First-principles data

We ran HSE06 hybrid DFT on CaAg(SeO3)2 [C2/c] and found that its theoretical minimum direct energy gap is 2.25 eV.

When Ta3Mn2Rh [P4/mmm] is calculated with r2SCAN meta-GGA, the Rh spin moment magnitude (with SOC) is 0.30 μ_B.

When Ba3Ir4Sn16 [I4/mmm] is calculated with r2SCAN meta-GGA, the ρλ figure of merit along the worst transport axis is 31.3 ×10⁻¹⁶ Ω m².

When TaNb2WSe8 [Imm2] is calculated with r²SCAN+rVV10, the atomic volume is 21.8 A^3/atom.

We ran r2SCAN meta-GGA on Ca8Sb4H2O [I4/mmm] and found that its E_hull is 14 meV per atom, its cohesive energy per atom is 3.72 eV atom⁻¹, its mass density is 3.78 g/cm³ and its ΔEf with SOC is -1.427 eV atom⁻¹.

We ran r2SCAN meta-GGA on Pu2RuAg [P4/mmm] and found that its electric field gradient (EFG) Vzz at ruthenium nuclei is 4.53 ×10²¹ V/m², its Ru quadrupolar asymmetry parameter ηQ is 0.00, its unsigned quadrupole coupling constant (QCC) of Ru is 50.4 MHz, its Ru NQR frequency ν_NQR (highest line) is 15.1 MHz, its electric field gradient (EFG) Vzz at silver nuclei is 4.47 ×10²¹ V/m² and its Ag quadrupolar asymmetry parameter ηQ is 0.00.

We ran r2SCAN meta-GGA on La8RhIn2 [C2/m] and found that its absorption cross section per unit volume of a small sphere in water from 400 to 700 nm is 15 μm²/μm³ and its absorption cross section per unit volume of a small sphere in water from 700 to 1350 nm is 4.2 μm²/μm³.

We ran r²SCAN+rVV10 on C15H15NO4 [P-1] and found that its average Bader volume of C is 9.5 Å3, its average Bader volume of H is 5.6 Å3, its average Bader volume of O is 17.5 Å3 and its average Bader volume of N is 14.6 Å3.